{"formula": "Si(100)-(2×1), with one Cl on each dimer atom", "case": "etch step (*Si)2(*SiCl)SiCl + Cl(g) → (*Si)(*SiCl)SiCl2 + *Si• (Cl• breaking the Si-Si back bond; biaxially strained by -2%), 1.14 nm² cell", "xc": "r²SCAN+rVV10", "remark": "its electronic state is in doubt", "length of the newly formed Si-Cl bond in the product [Å]": 2.09}